DFT results

| Formula | Space group | System | Method | Remark | Result |
|---|---|---|---|---|---|
| wurtzite BeO | P63mc | B on Be's site, in its lowest form at each charge | DD-r²SCAN | not checked against measurements | lowest principal elastic dipole moment at charge +1 and EF = Ev (positive sign: defect expands the lattice) -5.6 eV; second-largest principal value of the elastic dipole tensor Pij at q = +1 with the Fermi level at the valence band edge (positive sign for expansion) -5.6 eV; largest elastic dipole eigenvalue at charge +1, Fermi energy at the valence-band maximum (positive if the lattice expands) 0.7 eV |
| O-vacancy defect in low-density a-InGaZnO₄ (5.53 g cm⁻³) | - | 168-atom sample no. 7, Fermi level at the conduction band minimum, against ½O2 | HISS | a learned potential made the glass; not checked against measurements | ΔEf of the most stable configuration among the sites, q = +2 3.41 eV |
| ligand-exchange intermediate for MoOF₄(g) + AlH₃(g) → MoH(O)F₃(g) + AlH₂F(g) | - | singlet, with both the old and the new bonds | ωB97X-D3(BJ) (ωB97X-V for some structures) | - | entropy with respect to the infinitely separated reactants (298 K, 1 bar) -138.6 J/(mol K) |
| gas-phase reaction Cu(iPr-amd) + H2O → Cu(OH) + HiPr-amd | - | iPr-amd: N,N'-diisopropylacetamidinato | ωB97M(2)//PBE0-D3(BJ) | not checked against measurements | ΔH_298K for the reaction 54.6 kJ/mol |
| a-TiO₂ slab with 4.1 surface OH per nm² | - | reaction O-H* + MoO2Cl2 → O-MoOCl2(OH)*, 1.46 nm² cell | rev-vdW-DF2//r²SCAN+rVV10 | not checked against measurements; one patch of a glass that a learned potential made | final-state energy with products adsorbed, relative to reactants at infinite separation -0.94 eV |
| gaseous Re(NH2) | - | name: amidorhenium | ωB97X-D3(BJ) | - | ω_1 (harmonic, 6 modes in ascending order) 393 1/cm; ω_2 (harmonic, 6 modes in ascending order) 686 1/cm; ω_3 (harmonic, 6 modes in ascending order) 706 1/cm; ω_4 (harmonic, 6 modes in ascending order) 1534 1/cm; ω_5 (harmonic, 6 modes in ascending order) 3535 1/cm; ω_6 (harmonic, 6 modes in ascending order) 3635 1/cm |
| gas-phase reaction WOF4 → WF4 + O | - | - | a collision-limit estimate on r²SCAN-D4//PBE0-D3(BJ) | not checked against measurements | upper limit of log10 k∞ (k∞ in s⁻¹) at 200 °C -62.3; upper limit of log10 k∞ (k∞ in s⁻¹) at 300 °C -48.3; upper limit of log10 k∞ (k∞ in s⁻¹) at 400 °C -38.5 |
| water-induced Si–Si bond scission in the SiH₂F-SiH₃ cluster model of silicon in aqueous solution | - | 3 further explicit waters, in pure water, an alternative to the lowest path found, associative path | r²SCAN-D4/SMD//B3LYP-D4 | this method missed its lab check | ΔG‡(25 °C, largest rise from reactants or any earlier minimum) 90.4 kJ/mol |